* Au4Ag2ZnCd (I4/mmm), +2% uniaxial strain along [110]: r2SCAN meta-GGA (remark: without LO-TO splitting) highest zone-center phonon 157 cm-1
* tetragonal La3FeGe (P4mm): HSE06 hybrid DFT formation energy -0.01 eV/atom
* AgHg2InTe4 (I-42m): LC-ωPBE volume 32.8 Å³/atom
* trigonal Mg2Cd4S3Se3 (P3m1), (0001) biaxial strain, ε = +2%: r2SCAN meta-GGA strain normal to the (0001) plane -1.859 %
* hexagonal Ti4GaSn (P-6m2), (11-20) biaxial strain, ε = -4.5%: r2SCAN meta-GGA strain normal to the (11-20) plane 2.947 %
* triclinic Rb2LuGaBr3Cl3 (P1): DFT (PBEsol) highest zone-centre vibration of the computed cell 252.0 cm⁻¹
* trigonal Zr3SSeTe4 (P3m1), (0001) biaxial strain, ε = -1%: DFT (PBEsol) density of states within about 0.2 eV of the Fermi level 0.238 states/eV per atom
* orthorhombic Au3Zn2Al (Cmmm): r2SCAN meta-GGA formation energy -0.25 eV/atom